DFT results

* InAl2N3 (Cc), (010) surface, 14.6 Å film: r2SCAN+D3(BJ) CBM depth below vacuum 3.5 eV
* Sc2Ag3 (I4/mmm), neutral Sc-on-Ag antisite (next to 6 Ag and 8 Sc), 25-atom cell: GGA-PBEsol N(E) within ~0.4 eV of EF 0.833 states/eV per atom
* yttrium orthoaluminate (Pmc21): r²SCAN heat of formation -3.6 eV per atom; vs measured: YAlO3 (perovskite, Pnma): formation enthalpy = -1813.4 kJ/mol (298 K)
* TaWO4, slab model of the (100) surface, about 8 Å thick ({001} on the underlying tetragonal axes), with Ru for the outermost Ta: r²SCAN ionization potential 3.8 eV
* Al8N4P2SbAs (Pm): MACE-MPA-0 (machine-learned potential) (remark: doubtful: the cell and its end members may not have kept one structure) energy of mixing ΔE_mix (reference states: Al4N2PAs and Al4N2PSb, both in space group R3m) 5.681 meV/atom
* HgTeCl (P-1), sheet, 3 layers: mBEEF hole conductivity effective mass (directional harmonic mean) 0.247 m_e
* LaAg2SnGe (I4mm), Ga substituting for Ge, 1 in 5: GGA-PBEsol N(E) within ~0.4 eV of EF 0.298 states/eV per atom
* Rb4AuBr3 (Cmmm), neutral vacant Br site (Va_Br) (site 2 of 2), 32-atom cell, from the pure elements: r2SCAN+D3(BJ)-ATM (remark: doubtful: it includes the strain energy of another functional's geometry) E_form 4.5 eV
* V3Cr (Immm): DFT-LDA N(E) within ~0.2 eV of EF 1.242 states/eV per atom, avg. Fermi velocity vF 3.249 10⁵ m/s
* Zn3Al (I4/mmm), Ge substituting for Al (Ge_Al), 1 in 8: HSE ΔE_sub 0.4 eV
* WCr5 (P-1): r²SCAN bulk modulus B 281 GPa
* GaAlAsSb (Cm), Ge substituting for Ga (Ge_Ga) (site 1 of 3), 1 in 9: WC (remark: doubtful: it includes the strain energy of another functional's geometry) ΔE_sub 1.0 eV